Simulation summary

With DFT (r2SCAN), we obtain for Li3FeMoO5 (P1) an E<sub>f</sub> of -2.08 eV per atom.